Computed values

| Formula | Case | Theory | Remark | Result |
|---|---|---|---|---|
| oxygen-vacancy–sulfur complex near the amorphous SiO2/amorphous InGaZnO4 interface (model no. 2) | 1.2 Å into the a-InGaZnO4 from interface 1 | DFT (r2SCAN) | one site in one model; one charge is only metastable; the glass itself may hold the carrier; includes a wider rearrangement of the stack; the same calculation in HSE06 missed its lab check | E_t − E_v (+1/0), a-InGaZnO4 -0.13 eV |
| defect complex of an oxygen vacancy and an added hydrogen atom near the a-HfO2/a-InGaZnO4 heterointerface | 5.7 Å into the a-HfO2 from interface 1 | DFT (r2SCAN) | one site in one model; one charge is only metastable; the passivant doesn't stay bonded at the defect; includes a wider rearrangement of the stack; the same calculation in HSE06 missed its lab check | E_t − E_v (+3/+1), a-InGaZnO4 2.60 eV |
| an O vacancy near the interface of amorphous Al2O3 on amorphous InGaZnO4 | 0.7 Å into the amorphous InGaZnO4 from interface 2, at a site bonded to 1 Al + 1 Ga + 1 In | HISS | one site in one model; one charge is only metastable; not converged with the cell's size; a lower structure may be missing; the same calculation in HSE06 missed its lab check | E_t − E_v (+2/+1), a-InGaZnO4 4.85 eV |